Calculated properties

Crystal	Symmetry	Case	Method	Remark	Result
Mg-Ir-Cu compound Mg₄IrCu₂	R3̄m	(0001) slab, 7.0 Å thick film	r2SCAN+SOC	-	density of states within about 0.2 eV of the Fermi energy 0.584 states/eV per atom
francium rubidium oxide (FrRbO₄)	C2/m	(010) slab, 4.3 Å thick film	DFT (PBEsol)	-	surface energy per unit area 0.22 J/m^2
Cd₂ZnSSe₂	P3m1	(112̄0) slab, 4.1 Å thick film	PET-OMat-S (machine-learned potential)	-	surface energy per unit area 0.22 J/m^2
ordered Hf₀.₅Ti₀.₅O₂	P2₁	neutral point defect v(Hf), periodic cell with 24 atoms	r2SCAN meta-GGA	-	average outward displacement of the defect's nearest neighbors 0.298 Å; maximum host-atom displacement Δr_max 1.029 Å
Ca-Pt-Al compound CaPtAl	Pnma	(100) slab, 14.2 Å thick film	HSEsol	-	density of states within about 0.2 eV of the Fermi energy 0.473 states/eV per atom
Nb-Cu compound NbCu₂	I4/mmm	(110) slab, 9.6 Å thick film	HSE06 hybrid DFT	-	work function φ 4.10 eV
Mg-Zr-Co compound MgZrCo	Cmcm	(001) slab, 11.9 Å thick film	vdW-DF-cx	-	work function φ 3.12 eV
chromium nitride (Cr₄N)	Fdd2	(010) slab, 9.2 Å thick film	GAM	-	density of states within about 0.2 eV of the Fermi energy 1.077 states/eV per atom
vanadium tantalum niobium carbide (VTa₂NbC₄)	R3m	(112̄0) slab, 7.7 Å thick film	r2SCAN meta-GGA	-	mean nearest-neighbour (NN) spacing 2.083 Å; height difference between the highest and lowest nuclei in the film 6.330 Å; closest atom–atom distance 1.925 Å
samarium platinum silicide (SmPtSi)	I4₁md	-	DFT (PBEsol)	-	total magnetic moment per atom 1.89 μB per atom
Zn-Ga-Bi compound ZnGaBi	F4̄3m	neutral point defect Hᵢ, 24-atom supercell, elemental reference states	optB88-vdW	doubtful: it includes the strain energy of another functional's geometry	defect formation energy 0.74 eV
Ti-Cu-Ga compound Ti₄CuGa₅	P4/m	(110) slab, 8.8 Å thick film	r2SCAN meta-GGA	-	work function φ 3.56 eV
Ru-Pt-Ni-Al compound RuPtNi₂Al₂	P4mm	(110) slab, 9.9 Å thick film	r2SCAN-L	-	density of states within about 0.2 eV of the Fermi energy 0.871 states/eV per atom
ordered Ga₀.₂₅Al₀.₇₅Sb	I4̄2m	point defect Bi(Sb), 1 of 20 replaced	DFT (PBEsol)	-	theoretical largest energy gap near the Fermi level 0.713 eV; theoretical gap between the highest occupied and lowest unoccupied levels 0.713 eV
Nb-Rh compound NbRh	Pmma	(110) slab, 3.7 Å thick film	HSE06 hybrid DFT	doubtful: it includes the strain energy of another functional's geometry	surface energy per unit area 2.32 J/m^2
Mg-Ga-Sn compound Mg₉GaSn₂	P4/mmm	-	DFT-LDA	-	density of states within about 0.4 eV of the Fermi energy 0.386 states/eV per atom
Al4HfZr2C6	R-3m	(10-11) surface, 8.6 Å film	HSEsol	doubtful: it includes the strain energy of another functional's geometry	surface energy per unit area 2.96 J/m^2
Ti₆C₃O₂	C2/m	(110) slab, 8.7 Å thick film	r2SCAN meta-GGA	-	density of states within about 0.2 eV of the Fermi energy 0.506 states/eV per atom
Ga₄NAs₃	Amm2	neutral point defect v(N), 32-atom supercell, elemental reference states	r2SCAN meta-GGA	-	defect formation energy 1.36 eV
W-Ni-Al compound WNiAl₂	Fm3̄m	point defect Mn(Ni), 25% Mn-doped	PBEsol+DMFT	-	largest paramagnetic-state d-shell local moment at long times 2.908 μ_B; max. instantaneous d moment 3.166 μ_B
magnesium scandium tin oxide (MgSc₂SnO₆)	-	(101̄0)-oriented film, approximately 9 Å thick, indexed in the unit cell of the ordered structure	SOGGA	-	ionisation energy 5.28 eV
Zr-In compound Zr₃In	I4/mmm	-	BEEF-vdW	-	density of states within about 0.4 eV of the Fermi energy 0.989 states/eV per atom
Pt-Ni-Ga compound PtNi₂Ga	I4̄m2	(100) slab, 5.6 Å thick film	TASK	-	density of states within about 0.2 eV of the Fermi energy 1.163 states/eV per atom
Ta-Pt-Cu compound TaPtCu₄	F4̄3m	-	PET-OMAD-S (machine-learned potential)	-	modulus of rigidity (Hill average) 93.95 GPa; VRH Young's modulus 244.6 GPa; elastic stiffness coefficient c11 320.7 GPa; elastic stiffness coefficient c12 147.7 GPa; elastic stiffness coefficient c44 99.28 GPa; Poisson's ratio (Voigt–Reuss–Hill average) 0.301
BaSr2Mg3O6	C2	-	DFT (PBEsol)	-	electron effective mass 0.39 m_0
Ni-Au-Cu compound Ni₂AuCu	I4̄m2	(100) slab, 5.5 Å thick film	PBEsol+DMFT	-	theoretical bandgap energy 0.00 eV
CrTiCN	P4mm	(100) slab, 10.3 Å thick film	DFT (PBEsol)	-	density of states within about 0.2 eV of the Fermi energy 0.550 states/eV per atom; spin polarization near the Fermi level 16.89 %; max. atomic spin moment ms 2.083 μ_B
Sc-Hf-Ir compound ScHfIr₂	I4/mmm	(100) slab, 6.6 Å thick film	DFT (PBEsol)	-	work function φ 4.33 eV
Co-Ni-Cu compound CoNi₄Cu₃	P3m1	-	EAM (force field)	-	atomic volume 11.4 A^3/atom
calcium iridium oxide (CaIrO₄)	P2₁/c	-	MACE-MPA-0 (machine-learned potential)	-	modulus of rigidity (Hill average) 49.76 GPa; VRH Young's modulus 129.0 GPa; Poisson's ratio (Voigt–Reuss–Hill average) 0.297; isotropic aggregate VP 5.087 km s⁻¹; speed of sound (shear waves, polycrystal) 2.735 km s⁻¹; θD from elastic constants 393.6 K
rhodium germanide (Rh₅Ge₇)	I4mm	neutral point defect v(Rh) (5-fold site), periodic cell with 36 atoms	HSE06 hybrid DFT	doubtful: the average over energy may be far from the value at the Fermi level itself, and can even change the other way	density of states within about 0.4 eV of the Fermi energy 0.339 states/eV per atom
Hf4InGaN2	P-6m2	-	r2SCAN+rVV10	-	density of states within about 0.4 eV of the Fermi energy 0.314 states/eV per atom